DFT results

Tl2SeS [Fmmm]; rev-vdW-DF2; net magnetic moment μ: 0.00 μB/atom